Calculated properties

compound; space group; theory; calculated bandgap energy [eV]
Ag1 Mg3 Zn1; Cmcm; r2SCAN; 0.00
Fe2 La3 N6; I4/mmm; HSE06; 0.00